compound; space group; functional; remark; result
barium bismuth oxyborate; C2/m; TM; doubtful; hole eff. mass (directional harmonic avg.) 2.980 mₑ
Ba2Y2O5; C2/m; DFT-r2SCAN; doubtful: two programs disagree under PBEsol; hole eff. mass (directional harmonic avg.) 1.375 mₑ
Sc4Al3N7; R-3m; vdW-DF2; -; hole eff. mass (directional harmonic avg.) 0.467 mₑ
SrCaAsBr; R3m; DFT-r2SCAN; -; hole eff. mass (directional harmonic avg.) 0.679 mₑ
InGaBr6; C2; rVV10; -; "hole eff. mass (directional harmonic avg.) 1.485 mₑ; modulus of rigidity (Hill average) 8.79 GPa; E_Hill 22.67 GPa; ν_VRH 0.290"
Sc2InAlN4; Cm; mBEEF; -; hole eff. mass (directional harmonic avg.) 0.566 mₑ
Sn2HfSiO8; C2/m; DFT (LDA); -; hole eff. mass (directional harmonic avg.) 1.675 mₑ
YIn2GaN4; P-42m; optB86b-vdW; -; hole eff. mass (directional harmonic avg.) 1.189 mₑ
Ge3S5Te; P31m; r2SCAN+rVV10; -; hole eff. mass (directional harmonic avg.) 0.546 mₑ
PbSi5C6; P31m; mBEEF; -; hole eff. mass (directional harmonic avg.) 0.627 mₑ
In4Al3As2P5; R3m; OFR2; -; hole eff. mass (directional harmonic avg.) 0.229 mₑ
PbSnSSe; Cm; DFT-PBEsol; -; "hole eff. mass (directional harmonic avg.) 0.188 mₑ; modulus of rigidity (Hill average) 18.53 GPa; E_Hill 47.27 GPa; ν_VRH 0.275; longitudinal wave velocity of the polycrystalline aggregate 2.903 km/s"
CsAlSi; P-6m2; rSCAN; -; hole eff. mass (directional harmonic avg.) 0.561 mₑ
LaAuS2; Pnnm; BEEF-vdW; doubtful; hole eff. mass (directional harmonic avg.) 0.847 mₑ
Ag3VS3Se; R3m; rMS-RPBEl; -; hole eff. mass (directional harmonic avg.) 0.720 mₑ
Cu2NiZrO4; P2/m; DFT-PBEsol; -; "hole eff. mass (directional harmonic avg.) 1.203 mₑ; modulus of rigidity (Hill average) 39.65 GPa; E_Hill 108.8 GPa; maximum site-projected spin moment 1.497 Bohr magnetons; ν_VRH 0.372; longitudinal wave velocity of the polycrystalline aggregate 5.734 km/s"
RbAlC2O6; R-3; DFT-PBEsol; doubtful; hole eff. mass (directional harmonic avg.) 3.898 mₑ
sodium zinc arsenate; I-4; DFT-PBEsol; doubtful; hole eff. mass (directional harmonic avg.) 5.636 mₑ
BAl3P3Sb; Amm2; DFT-PBEsol; -; "hole eff. mass (directional harmonic avg.) 0.293 mₑ; modulus of rigidity (Hill average) 50.26 GPa; E_Hill 126.4 GPa; ν_VRH 0.258; calculated Vickers hardness (empirical relation) 7.589 GPa"
Mg2Zn2STe3; Pm; OFR2; -; hole eff. mass (directional harmonic avg.) 0.361 mₑ
CsRbCdCa2O4; Cm; DFT-r2SCAN; doubtful; hole eff. mass (directional harmonic avg.) 2.538 mₑ
PbWO4; Cmcm; MS-B86bl; -; "hole eff. mass (directional harmonic avg.) 0.898 mₑ; total energy with respect to the I41/a structure 82.05 meV per atom"
LaHBrI; R3m; r2SCAN+D3(BJ); -; hole eff. mass (directional harmonic avg.) 1.358 mₑ
Na2YSbO4; P2/m; WC; -; hole eff. mass (directional harmonic avg.) 0.978 mₑ